Computed values

ordered Zr0.5Ti0.5As in P63mc; DFT (r2SCAN); density of states within about 0.4 eV of the Fermi level: 0.442 states/eV per atom
CsYbS2 in P63/mmc, Se substitutional on S (SeS), on 1 of 16 sublattice sites; DFT (r2SCAN); density of states within about 0.4 eV of the Fermi level: 2.665 states/eV per atom
Zr4NiS8 in C2/m; hybrid DFT (HSE06); density of states within about 0.4 eV of the Fermi level: 0.219 states/eV per atom
Mo3ReS7Te in Pm, neutral S vacancy defect (VS) (site 6 of 7), 24 atoms per supercell; hybrid DFT (HSE06) (remark: doubtful: the cells may be in different spin or electronic states, so their differences needn't come from the stated change); density of states within about 0.4 eV of the Fermi level: 0.196 states/eV per atom; spin polarisation near the Fermi level: 17.16 %; net spin moment of the cell: 1.104 μB; largest spin moment on one atom: 0.389 μB
NiCo2S4 in Fd-3m, neutral S vacancy defect (VS), 28 atoms per supercell; DFT-LDA; density of states within about 0.4 eV of the Fermi level: 0.679 states/eV per atom
Ba2Pd3Ga4Sn in C222; DFT (PBEsol); density of states within about 0.4 eV of the Fermi level: 0.540 states/eV per atom
Ba2IrO4 in I4/mmm, In substitutional on Ir (InIr), on 1 of 5 sublattice sites; hybrid DFT (HSE06); density of states within about 0.4 eV of the Fermi level: 0.239 states/eV per atom
CoSn2 in I4/mcm, Pd substitutional on Co (PdCo), on 1 of 8 sublattice sites; DFT (PBEsol); density of states within about 0.4 eV of the Fermi level: 0.516 states/eV per atom
Mg3Y3Cu2Zn in P31m, Ni substituting for Cu, 1 in 6; DFT (PBEsol); density of states within about 0.4 eV of the Fermi level: 0.776 states/eV per atom
Ba3Cu4Sb4 in P-1; DFT (r2SCAN); density of states within about 0.4 eV of the Fermi level: 0.221 states/eV per atom
Ti4AgC3 in P63/mmc; HSEsol; density of states within about 0.4 eV of the Fermi level: 0.320 states/eV per atom
Ti4MoC4N in R-3m; OFR2; density of states within about 0.4 eV of the Fermi level: 0.338 states/eV per atom